First-principles data

| Compound | Symmetry | System | Theory | ¹³C isotropic hyperfine parameter a_iso [MHz] | Dipolar part of the ¹³C hyperfine interaction, (A∥ − A_iso)/2 [MHz] | Voronoi spin population of the atom [electrons] | Spin-up minus spin-down s occupation in the atom's PAW sphere [electrons] | Site-projected net spin of p character (PAW sphere) [electrons] |
|---|---|---|---|---|---|---|---|---|
| C | Fd-3m | Be on C's site next to Si on C's site, charge -1, spin 1/2, about C3v symmetry, nucleus: C with 4 C at 1.53 to 1.56 Å, 3.77 Å from the atom with the most spin, mean of 3 alike | hybrid DFT (HSE06) | 20.1 | 2.95 | 0.025 | 0.003 | 0.010 |